DFT results

Task: estimate the r2SCAN meta-GGA result for rhombohedral SrMgAg4Sn2 (No. 166).
Answer: dip position in the reflection spectrum 500 nm and minimum reflectance of the dip 54 %

Task: estimate the r2SCAN meta-GGA result for triclinic Gd2Ge2O7 (No. 1).
Answer: paramagnetic Curie temperature θp -4.8 K

Task: estimate the r2SCAN meta-GGA result for hexagonal CaZrPt2As2 (No. 194).
Answer: average Bader charge of Ca 1.45 e, average Bader charge of Zr 1.91 e, average Bader charge of Pt -1.12 e and average Bader charge of As -0.55 e

Q: What does r2SCAN meta-GGA give for orthorhombic Ta14NbSn (No. 65)?
A: The Fermi-level density of states g(EF) in the presence of SOC is 1.14 per eV per atom.

Q: What does r2SCAN+U give for monoclinic AgCu2PdF8 (No. 12)?
A: The Ag 4d electron count per atom (filled states) is 9.4, the band center ε_4d − EF of occupied Ag states is -2.69 eV, the Cu 3d electron count per atom (filled states) is 9.1, the band center ε_3d − EF of occupied Cu states is -3.74 eV, the Pd 4d electron count per atom (filled states) is 8.2 and the band center ε_4d − EF of occupied Pd states is -1.97 eV.

Q: What does r2SCAN meta-GGA give for monoclinic BaTi(AsO4)2 (No. 12)?
A: The elastic stiffness constant C46 is -11.6 GPa.

Task: estimate the r2SCAN meta-GGA result for tetragonal Y2ScIn3 (No. 123).
Answer: Vzz(Y) -0.45 ×10²¹ V/m², EFG asymmetry (Y) 0.00, Vzz(Sc) 0.21 ×10²¹ V/m², EFG asymmetry (Sc) 0.00, modulus of the scandium nuclear quadrupole coupling e²Qq/h 1.14 MHz and highest nuclear quadrupole resonance frequency of scandium 0.243 MHz

Q: What does r2SCAN+rVV10 give for orthorhombic RbKPdSe2 (No. 44)?
A: The shortest Pd–Se distance is 2.50 Å, the shortest K–Se distance is 3.39 Å and the shortest Rb–Se distance is 3.41 Å.

Q: What does r2SCAN meta-GGA give for monoclinic Na3NbO4 (No. 13)?
A: The electron DOS effective mass is 6.9 mₑ, the conduction-band effective DOS at 300 K is 4.5e+20 cm^-3, the ΔE to next CB is 0.00 eV, the hole effective mass is 4.6 mₑ, the m*_DOS,h is 9.1 mₑ and the effective density of states in the valence band at 300 K is 6.9e+20 cm^-3.

Q: What does r2SCAN+rVV10 give for monoclinic CdCN3H6Br3 (No. 15)?
A: The electron DOS effective mass is 0.47 mₑ, the conduction-band effective DOS at 300 K is 8.1e+18 cm^-3, the ΔE to next CB is 0.70 eV, the hole effective mass is 2.2 mₑ, the m*_DOS,h is 7.1 mₑ and the effective density of states in the valence band at 300 K is 4.7e+20 cm^-3.

Q: What does r2SCAN meta-GGA give for monoclinic RhPtZn (No. 6)?
A: The CIELAB lightness is 85, the color coordinate a* is 1, the CIE b* is 5 and the C*ab is 6.

Q: What does r2SCAN meta-GGA give for cubic Mg12RhCu6 (No. 204)?
A: The Cu–Cu nearest-neighbor distance is 2.39 Å, the shortest Mg–Cu distance is 2.53 Å and the shortest Mg–Rh distance is 2.86 Å.

Q: What does r2SCAN+rVV10 give for GaC3NH12 (R3m)?
A: The average volume of nitrogen atoms by Bader partitioning is 8.8 Å³, the average volume of hydrogen atoms by Bader partitioning is 8.7 Å³, the average volume of gallium atoms by Bader partitioning is 16.0 Å³ and the average volume of carbon atoms by Bader partitioning is 8.9 Å³.

Q: What does r2SCAN+rVV10 give for monoclinic Ba6IrSb2 (No. 14)?
A: The enthalpy of formation is -0.78 eV per atom.

Task: estimate the r2SCAN+rVV10 result for Rb2LiCmBr6 (Fm-3m).
Answer: electron DOS effective mass 17 mₑ, conduction-band effective DOS at 300 K 1.7e+21 cm^-3, energy offset of the next same-spin conduction band 0.12 eV, absolute energy difference between the majority- and minority-spin conduction band edges 0.96 eV, hole effective mass 1.7 mₑ and m*_DOS,h 7.8 mₑ

Q: What does r2SCAN meta-GGA give for CrGa (R-3m)?
A: The partial DOS of Cr 3d states at EF per eV and Cr atom is 0.41, the partial DOS of Ga 4s states at EF per eV and Ga atom is 0.049 and the partial DOS of Ga 4p states at EF per eV and Ga atom is 0.17.

Q: What does r2SCAN meta-GGA give for orthorhombic Sc5Pt2Te2 (No. 64)?
A: The Te 5p electron count per atom (filled states) is 4.7 and the band center ε_5p − EF of occupied Te states is -3.91 eV.

Q: What does r2SCAN meta-GGA give for orthorhombic Mg6Ag2In (No. 71)?
A: The real part ε1 of the complex permittivity for 633 nm light is -28 and the dielectric loss factor ε″ at 633 nm wavelength is 17.

Q: What does r2SCAN meta-GGA give for hexagonal Nb2Co3Zn (No. 194)?
A: The Fermi-level density of states is 0.90 per eV per atom.

Task: estimate the r2SCAN meta-GGA result for MnAu5Al (P4/mmm).
Answer: elastic stiffness constant C11 163 GPa, elastic stiffness constant C12 102 GPa, elastic stiffness constant C13 119 GPa, elastic stiffness constant C33 161 GPa, elastic stiffness constant C44 44.8 GPa and elastic stiffness constant C66 17.0 GPa

Task: estimate the r2SCAN meta-GGA result for trigonal SrAgAu2Ga2 (No. 164).
Answer: modulus of elasticity in shear 29.7 GPa, tensile modulus 78.5 GPa, Poisson's ratio 0.32, ρ_calc 9.54 g cm⁻³, B 69.3 GPa and universal elastic anisotropy index 0.59

Task: estimate the r2SCAN meta-GGA result for orthorhombic NdNiAl4 (No. 63).
Answer: interband part of Im ε(ω) at a photon energy of 0.5 eV 60, interband part of Im ε(ω) at a photon energy of 0.75 eV 46, interband part of Im ε(ω) at a photon energy of 1 eV 34, interband part of Im ε(ω) at a photon energy of 1.25 eV 30, interband part of Im ε(ω) at a photon energy of 1.5 eV 28 and interband part of Im ε(ω) at a photon energy of 2 eV 23

Q: What does r2SCAN shifted to the HSE06 gap+SOC give for trigonal CsPbBiI6 (No. 149)?
A: The n⊥c (λ = 589 nm) is 2.67 and the refractive index nc at 589 nm is 2.55.

Task: estimate the r2SCAN+rVV10 result for rhombohedral K3Sc3NpS8 (No. 166).
Answer: average volume of potassium atoms by Bader partitioning 20.9 Å³, average volume of scandium atoms by Bader partitioning 10.2 Å³, average volume of neptunium atoms by Bader partitioning 18.7 Å³ and average volume of sulfur atoms by Bader partitioning 31.7 Å³